Calculated properties

wurtzite Al$_{0.67}$Sc$_{0.33}$N containing 8.33 at.% boron relative to total cations, (0001) film at -1% biaxial strain, one quasi-random Al28Sc16B4N48 cell, single domain by r²SCAN+rVV10 -> piezoelectric tensor component e33 at fixed internal coordinates -0.51 C/m2, relaxed-ion minus clamped-ion piezoelectric constant e33 2.28 C/m2, clamped-ion elastic constant C33 385 GPa
In-Zn-O in the amorphous phase (In:Zn at. ratio 2:1), O atom (bonded to 3 In and 1 Zn; 3.53 Å from the defect) at interstitial H (charge -1; as a hydroxyl; nearest metals In at 2.5 Å, In at 2.8 Å, In at 2.8 Å, In at 3.1 Å and In at 3.4 Å) by r²SCAN (remark: not checked against measurements; a learned potential made the glass; metals trap two of the electrons, and in HSE06 such forms are almost never as stable as charge +1; includes a lasting rearrangement of the glass; without the cell's charged background, about 0.2 eV higher per unit of positive charge; with the core hole its sign may differ) -> O 1s BE shift (initial state only) vs. mean O BE of the defect-free film -0.24 eV, O 1s BE shift (initial state only, same atom, defective minus pristine) 0.29 eV
Al adatom on an Os$_{2}$Al$_{3}$-type Ru$_{2}$Al$_{3}$(110) surface terminated by both Al and Ru atoms, ideal cut by GGA-PBEsol (remark: the same calculation in r2SCAN missed its lab check on pure metals' adatoms; a lower path may exist; this ideal face wouldn't be stable in equilibrium; uses lower magnetic states in which it wasn't relaxed) -> E$_{m}$ (⊥ [$\bar{1}$10]) 2.45 eV
(001) superlattice composed of the perovskites SrTiO$_{3}$ and LaAlO$_{3}$, 3 and 1 cation planes in turn, stress-free, space group P4bm, pseudocubic axes a ≤ b by LDA (remark: not checked against measurements) -> a 3.815 Å, lattice constant b 3.815 Å, lattice parameter c 3.858 Å, unit-cell volume per formula unit (V/Z) 56.14 Å³, average cation–anion–cation bond angle between linked octahedra 170.5 degrees
In-Zn-O in the amorphous phase (In:Zn at. ratio 1:1), Zn atom (bonded to 4 O; 3.86 Å from the defect) at an O vacancy (charge 0; the missing O was bonded to 2 In and 1 Zn; nearest metals Zn at 1.7 Å, In at 1.7 Å, In at 2.1 Å, In at 3.2 Å and In at 3.4 Å) by HSE06 on r²SCAN geometries (remark: such values missed their lab check; a learned potential made the glass) -> ⁶⁷Zn quadrupole coupling C_Q (eQV_zz/h) 31.9 MHz
bare Mo(110), reaction [C5H7O2]* + MoOF4 → F* + [C5H7O2]MoOF3* at a full inhibitor layer of acetylacetone (enol) (bound by Hacac → C5H7O2* + ½ H2; 3.3 per nm²), 1.54 nm² cell, gas at 10 Pa by transition-state theory on rev-vdW-DF2//r²SCAN+rVV10 (remark: not checked against measurements; each molecule is taken to wait as the bound ion; from a constrained structure, not a true saddle; the adsorbed precursor is ionized, so this holds only at about one per cell; the product can fall back, so it assumes a further step that takes 1 s; with estimated vibrations) -> log10 of the net rate per site in s⁻¹ at 250 °C, for this reaction in the absence of competing ones -9.4, log10 of the net rate per site in s⁻¹ at 400 °C, for this reaction in the absence of competing ones -10.2, log10 of the net rate per site in s⁻¹ at 550 °C, for this reaction in the absence of competing ones -10.8
non-crystalline HfO$_{2}$ with 6.7 surface OH groups per square nanometer, reaction O-H* + HfCp(NMe2)3 → O-Hf(C5H5)(NMe2)2* + HNMe2 (HfCp(NMe2)3 = (cyclopentadienyl)tris(dimethylamido)hafnium) at a full inhibitor layer of butanoic acid (bound by nPrCOOH + OH* → C4H7O2* + H2O; 5.0 per nm²), 1.19 nm² cell, gas at 10 Pa by transition-state theory on r²SCAN+rVV10 (remark: not checked against measurements; from a constrained structure, not a true saddle; one patch of a glass that a learned potential made; the final products' energy is unknown; with estimated vibrations) -> log10 of the net rate per site in s⁻¹ at 150 °C, for this reaction in the absence of competing ones -100.0, log10 of the net rate per site in s⁻¹ at 250 °C, for this reaction in the absence of competing ones -82.2, log10 of the net rate per site in s⁻¹ at 350 °C, for this reaction in the absence of competing ones -70.2
ZnZr$_{2}$ (I4/mmm, tetragonal), r2SCAN structure by r²SCAN + Boltzmann transport with a constant relaxation time (remark: this method missed its lab check on Hall coefficients for a constant mean free path; the lattice has imaginary phonons at 295 K in one or more functionals) -> normal Hall coefficient at 295 K (low field along a, negative for n-type conduction) -2.82 ×10⁻¹⁰ m³/C, low-field ordinary R$_{H}$ (295 K, H ∥ c) -2.76 ×10⁻¹⁰ m³/C, ordinary Hall coefficient R$_{0}$ in the weak-field limit at 295 K, averaged over directions (negative for electron-like carriers) -2.80 ×10⁻¹⁰ m³/C
In-Ga-O in the amorphous phase (In:Ga at. ratio 2:1), In atom (bonded to 4 O at 2.02 to 2.21 Å), defect-free, quenched sample 1 by LAK on r²SCAN geometries (remark: such values missed their lab check, which had only other elements; a learned potential made the glass) -> nuclear quadrupole interaction constant C_Q(¹¹⁵In) -374 MHz
bare Cu$_{2}$O(111) surface, ordered monolayer of the amine C18H39N (R-NH2 → RNH2*, R = octadecyl), 3.23 molecules per nm², 1 per cell by rev-vdW-DF2 (remark: this kind of calculation missed its lab check; such tilts were far too large; a non-stoichiometric surface may be more stable; includes a rearrangement of the surface) -> chain tilt θ$_{t}$ away from the perpendicular to the surface 53 degrees
zircon-type hafnium(IV) silicate, nearest-neighbor H$_\text{i}$–Y$_\text{Hf}$ pair, charge 0, C1 symmetry, local vibrational mode: the 2nd highest of 4, a bend or wag of H across its bond to O by RPBE at r²SCAN's lattice -> harmonic vibrational wavenumber 1173 cm-1
otherwise H-passivated Si(001)-2×1 surface with non-rebonded SB steps, reaction CH3* + H* → CH4(g) (recombinative desorption) at two neighbouring atoms of a step's edge (Ge-CH3 and Ge-H), 4.73 nm² cell by r²SCAN+rVV10 (remark: not checked against measurements; a state with two lone dangling bonds may have a lower, spin-polarized form; its electronic state is in doubt) -> E$_{rxn}$ to fully separated products 1.26 eV, reaction energy to the adsorbed products, before desorption 1.12 eV, product desorption energy 0.14 eV
pristine (0001) facet of α-phase Al$_{2}$O$_{3}$, surface O atom (bonded to 2 Al, and to C of the adsorbate; 0.3 Å above the adsorbate-free surface's top heavy atom) beside intact adsorbed hexafluoroacetylacetone (enol), coverage 0.73 per nm² by r²SCAN+rVV10 (remark: at best metastable, as a reacted form is lower; a bond of the surface opens) -> smallest bonded O–Al distance 1.86 Å, longest O-Al bond distance 1.97 Å, surface–adsorbate O–C bond length 1.46 Å
amorphous In-Ga oxide (In:Ga = 1:2), O atom (neighbours Ga at 1.85 Å (which has 5 O), Ga at 1.85 Å (4 O), Ga at 1.98 Å (5 O)), defect-free, quenched sample 2 by r²SCAN (remark: not checked against measurements; a learned potential made the glass) -> O 1s BE shift (initial state only) vs. mean O BE of the defect-free film 0.04 eV
Si(100)-(2×1), with one Cl on each dimer atom, etch step (*Si)2(*SiCl)SnCl + HCl(g) → (*Si)2SnCl2 + *SiHCl (HCl breaking the Sn-Si dimer bond; Sn in place of the reacting Si atom), 1.18 nm² cell by transition-state theory on RPBE//r²SCAN+rVV10 (remark: r2SCAN+rVV10 missed its lab check on barriers) -> decadic logarithm of the barrier-crossing frequency per vacant site in s⁻¹ from the gas at 1 Torr and 25 °C -33.6, decadic logarithm of the barrier-crossing frequency per vacant site in s⁻¹ from the gas at 1 Torr and 250 °C -18.0, decadic logarithm of the barrier-crossing frequency per vacant site in s⁻¹ from the gas at 1 Torr and 600 °C -9.6
zinc-blende carborundum, migration of the N interstitial, path: the lowest for long-range travel, charge 0 by r²SCAN (remark: not checked against measurements) -> migration energy ΔE$_{m}$ 2.25 eV